DFT results

reaction Ru(cymene)(tmm)* → Ru(cymene)* + tmm* on Ru(0001), cymene: p-cymene, tmm: trimethylenemethane; optB88-vdW//rev-vdW-DF2 (remark: the same calculation in rev-vdW-DF2 missed its lab check; the path may rise further; only an estimate, as no saddle converged); intrinsic activation energy of the surface step, from the adsorbed reactant: 1.34 eV; E$_{a}$,app (from the gas-phase reactant): -0.39 eV
reaction MoF* → Mo* + F* on Mo(321) precovered with 5.4 F per nm², 1.11 nm² cell; optB88-vdW//rev-vdW-DF2 (remark: the same calculation in rev-vdW-DF2 missed its lab check on clean surfaces' barriers; the layer rearranges into a higher form than its reference, and a lower one may exist); intrinsic activation energy of the surface step, from the adsorbed reactant: 0.61 eV